Task: estimate the ωB97M-V/SMD//B3LYP-D4 with no outer waters and a literature proton hydration energy result for the aqueous equilibrium [Zn(C2H3O2)(H2O)5]⁺ ⇌ [Zn(C2H3O2)(OH)(H2O)3] + H2O + H⁺ (ligand, in any protonation state: acetate) (remark: this method missed its lab check; the method's mean absolute error on like measurements is 4.1 log units).
Answer: −log Ka at 25 °C 8.1 and ΔG°_rxn(25 °C) 46.1 kJ/mol

Task: estimate the r2SCAN-D4/SMD//B3LYP-D4 with 12 explicit outer waters result for the formation of neutral [TaO(OH)₃(H₂O)₂] and H⁺ from the [Ta(OH)₄(H₂O)₂]⁺ cation in water (remark: the same calculation in ωB97M-V/SMD missed its lab check; the method's mean absolute error on like measurements is 2.6 log units).
Answer: −log Ka at 25 °C 2.8

Task: estimate the ωB97M-V/SMD//B3LYP-D4 with 12 explicit outer waters plus a DLPNO-CCSD(T) correction found without them result for the dissociation equilibrium [Cd(H₂O)₇]²⁺ ⇄ H⁺ + [Cd(OH)(H₂O)₅]⁺ + H₂O in aqueous medium (remark: the same calculation in ωB97M-V/SMD missed its lab check; the method's mean absolute error on like measurements is 1.9 log units).
Answer: −log Ka at 25 °C 7.0

Q: What does r2SCAN-D4/SMD//B3LYP-D4 with no outer waters and a literature proton hydration energy give for the aqueous equilibrium [NbO(O2)2(H2O)2]⁻ ⇌ [NbO(O2)2(OH)]²⁻ + H2O + H⁺ (ligand, in any protonation state: peroxide) (remark: the same calculation in ωB97M-V/SMD missed its lab check; the method's mean absolute error on like measurements is 4.0 log units)?
A: The −log Ka at 25 °C is 5.6.

Task: estimate the ωB97M-V/C-PCM//B3LYP-D4 with no outer waters and a literature proton hydration energy result for the aqueous equilibrium [MoO2(C6H4O2)(OH)(H2O)]⁻ ⇌ [MoO3(C6H4O2)]²⁻ + H2O + H⁺ (ligand, in any protonation state: catecholate) (remark: the same calculation in ωB97M-V/SMD missed its lab check).
Answer: −log Ka at 25 °C 11.2

Q: What does ωB97M-V/C-PCM//B3LYP-D4 with no outer waters and a literature proton hydration energy give for the acid dissociation [WO₂(HPO₄)(OH)(H₂O)₂]⁻ ⇌ [WO₂(HPO₄)(OH)₂(H₂O)]²⁻ + H⁺ in aqueous solution (ligand, in any protonation state: phosphate) (remark: the same calculation in ωB97M-V/SMD missed its lab check)?
A: The −log Ka at 25 °C is 3.3.

Q: What does ωB97M-V/C-PCM//B3LYP-D4 with no outer waters and a literature proton hydration energy give for the ionic dissociation of C₇H₆N₂ in liquid H2O yielding C₇H₅N₂⁻ + H⁺ (ligand, in any protonation state: benzimidazole) (remark: the same calculation in ωB97M-V/SMD missed its lab check)?
A: The −log Ka at 25 °C is 16.0.

Q: What does LC-ωPBE-D3(BJ)/SMD//B3LYP-D4 with no outer waters and a literature proton hydration energy give for the ionization equilibrium [AsCl₂(OH)] + H₂O ⇌ H⁺ + [AsCl₂(OH)₂]⁻ in water (remark: the same calculation in ωB97M-V/SMD missed its lab check; the method's mean absolute error on like measurements is 4.1 log units)?
A: The −log Ka at 25 °C is 3.9.

Q: What does PBE0-D3(BJ)/SMD//B3LYP-D4 with no outer waters and a literature proton hydration energy give for the aqueous equilibrium [Hf(C2H5NO2)(OH)4(H2O)] ⇌ [Hf(C2H4NO2)(OH)4]⁻ + H2O + H⁺ (ligand, in any protonation state: glycinate) (remark: the same calculation in ωB97M-V/SMD missed its lab check; the method's mean absolute error on like measurements is 4.1 log units)?
A: The −log Ka at 25 °C is 5.9.

Task: estimate the ωB97M-V/SMD//B3LYP-D4 with no outer waters and a literature proton hydration energy result for the acid dissociation [TiF₂(OH)₂(H₂O)₂] ⇌ [TiF₂(OH)₃(H₂O)]⁻ + H⁺ in water (remark: this method missed its lab check; the method's mean absolute error on like measurements is 4.1 log units).
Answer: −log Ka at 25 °C 6.3 and ΔG°_rxn(25 °C) 36.1 kJ/mol

Task: estimate the PBE0-D3(BJ)/SMD//B3LYP-D4 with no outer waters and a literature proton hydration energy result for the dissociation of [Cr(C₆H₅N₃)(H₂O)₅]³⁺ into [Cr(C₆H₅N₃)(OH)(H₂O)₄]²⁺ and H⁺ in water (ligand, in any protonation state: benzotriazole) (remark: the same calculation in ωB97M-V/SMD missed its lab check; the method's mean absolute error on like measurements is 4.1 log units).
Answer: −log Ka at 25 °C -2.6

Q: What does ωB97M-V/SMD//B3LYP-D4 with 12 explicit outer waters give for the dissociation of C₇H₄NO₄⁻ into H⁺ and C₇H₃NO₄²⁻ in water (ligand, in any protonation state: dipicolinate) (remark: the method's mean absolute error on like measurements is 1.1 log units; a structure keeps a stray imaginary mode)?
A: The −log Ka at 25 °C is 5.4 and the ΔG°_rxn(25 °C) is 30.8 kJ/mol.